Compound	Symmetry	Theory	Result
Cs4BrCl3	Cmmm	r2SCAN+rVV10	effective mass of electrons 0.41 m_0
Ag5Sn	C2/m	r2SCAN	volume per atom 18 Å³ per atom
LaCuAs2	P4/nmm	r2SCAN	La 5d contribution to N(EF) in states per eV per La atom 0.16; La 4f contribution to N(EF) in states per eV per La atom 0.059; Cu 3d contribution to N(EF) in states per eV per Cu atom 0.11; As 4s contribution to N(EF) in states per eV per As atom 0.021; As 4p contribution to N(EF) in states per eV per As atom 0.26
WMnP	Pnma	r2SCAN	maximum spin moment within an atomic sphere 2.10 μ_B; avg. spin splitting (VBM − 1 eV to VBM) 0.090 eV; avg. spin splitting (CBM to CBM + 1 eV) 0.064 eV; largest transport spin polarization 8 %; total energy of the lowest non-AM ordering minus that of the lowest AM ordering 46 meV per magnetic atom
NiRh3	P4/mmm	r2SCAN	D(EF) 1.21 per eV per atom
W2AlSi3	P4mm	r2SCAN	absorption cross section per unit volume of a small sphere in water from 400 to 700 nm 5.8 μm²/μm³; absorption cross section per unit volume of a small sphere in water from 700 to 1350 nm 6.0 μm²/μm³
MgZrRh4Zn2	P4/mmm	r2SCAN	free-carrier plasma frequency 4.71 eV; √⟨v_F²⟩ 5.98 ×10⁵ m/s; ρ0λ product 13.5 ×10⁻¹⁶ Ω m²; lowest Drude plasma frequency 4.67 eV; max. plasma freq. 4.74 eV; product of resistivity and electron mean free path along the most favourable axis 13.3 ×10⁻¹⁶ Ω m²
Hf2Ni3CuIn2	P3m1	r2SCAN	optical dielectric constant (real part, 633 nm) 9.0; optical dielectric constant (imaginary part, 633 nm) 12
C8H6N4	P-1	r2SCAN+rVV10 shifted to the HSE06 gap	direct absorption onset at α = 1 μm⁻¹ 4.27 eV; calculated blueshift of the absorption onset from the bandgap 0.06 eV; direct absorption onset at α = 10 μm⁻¹ 4.37 eV; α_direct at λ = 589 nm 0.00 per μm; ideal solar cell efficiency for a 0.5 μm thick absorber with direct absorption only 0.0 %
Rb2WBr4F2	C2/m	r2SCAN+U+rVV10	maximum spin moment within an atomic sphere 0.87 μ_B
K2UPuN4	P2/m	r2SCAN	U local moment 0.12 μ_B; Pu local moment 3.63 μ_B
bismuth phosphate	I41/amd	r2SCAN shifted to the HSE06 gap with spin–orbit coupling	direct absorption onset at α = 1 μm⁻¹ 4.91 eV; calculated blueshift of the absorption onset from the bandgap 0.01 eV; direct absorption onset at α = 10 μm⁻¹ 5.01 eV; α_direct at λ = 589 nm 0.00 per μm; ideal solar cell efficiency for a 0.5 μm thick absorber with direct absorption only 0.0 %
Bi2MgMnO6	P21/c	HSE06	calculated min. direct gap 2.74 eV; calculated electronic band gap Eg with SOC included 2.32 eV
Sr3Au6Ge2Si	P-3m1	r2SCAN	ε″ (interband, 3 eV) 13; ε″ (interband, 5 eV) 4.1
GaTa4Te4Se4	F-43m	r2SCAN+rVV10	average Ga Bader charge 0.67 e; average Ta Bader charge 1.38 e; average Te Bader charge -0.67 e; average Se Bader charge -0.87 e
Eu2Pt4AlSi3	P-4m2	r2SCAN	Bader volume averaged over Eu sites 17.8 Å^3; Bader volume averaged over Pt sites 24.9 Å^3; Bader volume averaged over Al sites 6.6 Å^3; Bader volume averaged over Si sites 12.9 Å^3